Simulation summary

DFT (r2SCAN) predicts that MgNH (No. 175) has a computed minimum direct band gap of 2.79 eV.